amorphous oxide with a metal composition of In:Ga:Zn = 2:2:1, O atom (bonded to 2 In and 1 Ga; to 1 In and 2 Ga without the defect; 3.32 Å from the defect) at interstitial H (charge -1; as a hydroxyl; nearest metals Zn at 2.5 Å, In at 2.6 Å, In at 2.6 Å, Zn at 2.9 Å and Ga at 3.0 Å)
functional: HSE06 on r2SCAN geometries
remark: such values missed their lab check; a learned potential made the glass; metals trap two of the electrons, and in HSE06 such forms are almost never as stable as charge +1; includes a lasting rearrangement of the glass; the sign means little, as η is near 1
¹⁷O quadrupole coupling constant (C_Q): 4.46 MHz

InGaZnO4 in the amorphous state, O atom (bonded to 2 In and 1 Ga; 3.31 Å from the defect) at an O vacancy (charge 0; the missing O was bonded to 1 In and 2 Ga; nearest metals Ga at 1.9 Å, In at 2.2 Å, Ga at 3.0 Å, In at 3.0 Å and Zn at 3.5 Å)
functional: r2SCAN
remark: such values missed their lab check; a learned potential made the glass; includes a lasting rearrangement of the glass
¹⁷O quadrupole coupling constant (C_Q): 5.04 MHz
electric field gradient asymmetry parameter: 0.37

amorphous oxide with a metal composition of In:Ga:Zn = 2:1:2, O atom (of a hydroxyl; neighbours Ga at 1.90 Å (which has 4 O), Zn at 2.06 Å (4 O), Zn at 2.24 Å (5 O); H at 1.008 Å; 1.01 Å from the defect) at interstitial H (charge -1; as a hydroxyl; nearest metals Zn at 2.3 Å, Ga at 2.5 Å, Ga at 2.5 Å, Zn at 2.6 Å and Zn at 2.8 Å)
functional: r2SCAN
remark: such values missed their lab check; a learned potential made the glass; metals trap two of the electrons, and in HSE06 such forms are almost never as stable as charge +1; the sign means little, as η is near 1
¹⁷O quadrupole coupling constant (C_Q): 4.00 MHz
electric field gradient asymmetry parameter: 0.90

amorphous In-Ga-Zn oxide (In:Ga:Zn = 3:1:2), O atom (bonded to 3 In and 1 Zn; to 2 In and 1 Zn without the defect; 3.56 Å from the defect) at an O vacancy (charge 0; the missing O was bonded to 3 In and 1 Zn; nearest metals Zn at 1.6 Å, In at 1.9 Å, In at 2.5 Å, In at 2.9 Å and In at 3.1 Å)
functional: LAK on r2SCAN geometries
remark: such values missed their lab check; a learned potential made the glass; it may ionize in a larger cell
¹⁷O quadrupole coupling constant (C_Q): 1.94 MHz